DFT results

Q: What does r2SCAN+rVV10 give for the reaction Nb-O + H2 → Nb-H + H-O of one molecule with one Nb-O bond in glassy Nb2O5 (at one 1.89 Å bond picked as typical, with the attacked Nb bonded to 7 O, and the leaving O to 2 Nb at an angle of 139° to the bond, in the product) (remark: a learned potential made the glass; other bonds change too; reducing the cations instead may be far more favourable; the attacked bond doesn't fully break)?
A: The net charge on the attacked Nb by Bader partitioning is 2.64 e, the Bader charge q(O) of the leaving atom is -1.26 e, the net atomic charge of the molecule's attacking H from Bader analysis is -0.22 e and the AIM charge on the hydrogen atom being transferred is 0.65 e.